Ca2Pd3Ga (R-3m): calculated and measured properties

Lattice constant c: expt.: 12.3 Å (Y2Rh3Ge type, single crystal, 298 K, single-crystal X-ray diffraction) | calculated: r²SCAN 12.31 Å
Lattice constant a: expt.: 5.633 Å (Y2Rh3Ge type, single crystal, 298 K, single-crystal X-ray diffraction) | calculated: r²SCAN 5.626 Å